First-principles data

When a vanadium substitutional on Ru in L21 NbRu₂Al (1 in 16) is calculated with DFT (r2SCAN), the mean density of states in a window of roughly ±0.4 eV centred on EF is 0.102 states/eV per atom, the spin polarization ratio near the Fermi energy is -20.44 %, the M_tot per cell is 2.993 Bohr magnetons and the maximum local spin moment is 2.130 Bohr magnetons.
When the neutral Ag vacancy in SrY₂Ag₂Al₇ (C2/m) (36-atom cell, from the pure elements) is calculated with DFT-PBEsol, the formation energy E_f is 1.11 eV.
We ran PBE0 on Cu₂ZnO₄ (I4₁/amd) (remark: not the ground state; doubtful) and found that its computed widest band gap in the vicinity of the Fermi level is 2.375 eV and its computed electronic gap between occupied and empty levels is 2.375 eV.
We ran DFT (r2SCAN) on the (101) surface of Ba2La4As3N2 (I4/mmm) (4.8 Å film) and found that its work function φ is 2.16 eV.
We ran r2SCAN+SOC on a neutral Ga antisite on the Ti site (14-fold site) in Ti₄GaC₂ (Cmcm) (42-atom cell, from the pure elements) and found that its formation energy E_f is 1.89 eV.
When a Ru substitutional on Ta (site 2 of 2) in Bi₄Ta₂O₁₁ (P-1) (1 in 4) is calculated with hybrid DFT (HSE06) (remark: doubtful: two programs disagree under PBEsol), the maximum local spin moment is 1.730 Bohr magnetons.
We ran DFT-PBEsol on Cd₂SSe (I-42d) and found that its computed widest band gap in the vicinity of the Fermi level is 0.717 eV and its computed electronic gap between occupied and empty levels is 0.717 eV.
We ran DFT-PBEsol on the (001) surface of ErVO4 (I41/a) (5.5 Å film) and found that its mean NN distance is 1.796 Å, its geometric slab thickness excluding atomic radii is 4.531 Å and its shortest nearest-neighbor distance is 1.683 Å.
We ran vdW-DF on inverse perovskite Ba₃PbO and found that its G_VRH is 24.60 GPa, its E_VRH is 60.06 GPa, its c11 is 64.49 GPa, its c12 is 21.47 GPa, its c44 is 26.91 GPa and its νH is 0.221.
When the (100) surface of GdRuSi (P4/nmm) (10.4 Å film) is calculated with DFT (r2SCAN) (remark: doubtful: it includes the strain energy of another functional's geometry), the surface energy per unit area is 1.71 J m⁻².
We ran DFT (LDA) on P substituting for S in In5Te2Se2S (R3m) (1 in 4) and found that its mean density of states in a window of roughly ±0.4 eV centred on EF is 0.404 states/eV per atom.
We ran DFT (r2SCAN) on a Zr substitutional on Ti in Cs₂TlTiCl₆ (Fm-3m) (1 in 4) and found that its M_tot per cell is 4 Bohr magnetons and its maximum local spin moment is 1.132 Bohr magnetons.
We ran PET-OMat-S (machine-learned potential) on AgAu₃Sb₄Te₄ (Cm) (remark: doubtful: it relaxed to a cell whose proportions differ from the given one's by over 8%) and found that its formation energy from the elements is -0.04 eV atom⁻¹.
When a neutral F vacancy in Fr2KAgF6 (Fm-3m) (30-atom cell, from the pure elements) is calculated with DFT-PBEsol, the formation energy E_f is 1.46 eV.
We ran vdW-DF-cx on an isolated sheet of LaPtI (P-3m1) (2 layers) and found that its cleavage energy is 0.27 J m⁻².
When PdSe (R3m) is calculated with DFT (LDA), the computed band-gap energy is 0.00 eV. Experimentally, PdSe (B34, P42/m) has a band gap of 0.2 eV (polycrystal, thermal gap, n-type).
We ran DFT (r2SCAN) on a slab cut parallel to the (010) plane of Fe₂CoPt₃ (about 11 Å thick ({110} on the underlying tetragonal axes)) and found that its mean density of states in a window of roughly ±0.2 eV centred on EF is 0.637 states/eV per atom, its spin polarization ratio near the Fermi energy is -53.76 % and its maximum local spin moment is 3.419 Bohr magnetons.
When a (101) slab of Nb₄SiBi₂ (I4/mcm) (11.1 Å film) is calculated with DFT-PBEsol, the mean density of states in a window of roughly ±0.2 eV centred on EF is 0.767 states/eV per atom.
We ran hybrid DFT (HSE06) on a Mo substitutional on Ir in Ca₄IrO₆ (R-3c) (1 in 4) (remark: doubtful: it includes the strain energy of another functional's geometry) and found that its energy of substitution is -4.27 eV.
We ran rev-vdW-DF2 on the (110) surface of BaSiF6 (Fm-3m) (12.1 Å film) and found that its surface energy per unit area is 0.54 J m⁻².
We ran WC on an As substitutional on N in Ti₃InN (Cmmm) (1 in 6) (remark: doubtful: it includes the strain energy of another functional's geometry) and found that its energy of substitution is 4.75 eV.
When a (001) slab of PdNi₂P (Cmcm) (6.5 Å film) is calculated with r2SCAN+rVV10, the mean density of states in a window of roughly ±0.2 eV centred on EF is 0.526 states/eV per atom.
We ran DFT (LDA) on a Ge substitutional on C (site 1 of 2) in Na₂Ca₂C₃O₉ (Amm2) (1 in 6) (remark: doubtful: it includes the strain energy of another functional's geometry) and found that its energy of substitution is 1.76 eV.
When a Ga substitutional on Hg in HgGeSe (P3m1) (25% Ga) is calculated with DFT (r2SCAN), the mean density of states in a window of roughly ±0.4 eV centred on EF is 0.250 states/eV per atom.
When Sn substituting for Sb (site 1 of 4) in Al8PAs3Sb4 (R3m) (25% Sn) is calculated with DFT-PBEsol (remark: doubtful), the M_tot per cell is 0.372 Bohr magnetons and the maximum local spin moment is 0.126 Bohr magnetons.
We ran r2SCAN+SOC on a Sn substitutional on In in Ba₂SrIn (P4/mmm) (10% Sn) and found that its mean density of states in a window of roughly ±0.4 eV centred on EF is 0.997 states/eV per atom.
We ran BEEF-vdW on Fe₂Pt₂Ni₃ (C2/m) and found that its mean density of states in a window of roughly ±0.2 eV centred on EF is 0.916 states/eV per atom, its spin polarization ratio near the Fermi energy is -65.46 % and its maximum local spin moment is 2.809 Bohr magnetons.
When a Ge substitutional on As in Cs₂SrCdAs₂ (P-4m2) (1 in 16) is calculated with SevenNet-l3i5 (machine-learned potential), the energy of substitution is 1.42 eV.
We ran rMS-RPBEl on a Mo substitutional on As (6-fold site) in monoclinic diarsenic tritelluride (8.33% Mo) and found that its M_tot per cell is 3.001 Bohr magnetons and its maximum local spin moment is 2.176 Bohr magnetons.
We ran CAM-B3LYP on Y₃ScO₆ (R-3) and found that its computed widest band gap in the vicinity of the Fermi level is 9.345 eV and its computed electronic gap between occupied and empty levels is 9.345 eV.
We ran DFT-PBEsol on InGaAl₅P₇ (R3m) and found that its length of lattice vector a is 3.904 Å and its c is 67.03 Å.
We ran hybrid DFT (HSE06) on Mg₂In₃ (R-3m) and found that its computed band-gap energy is 0.00 eV.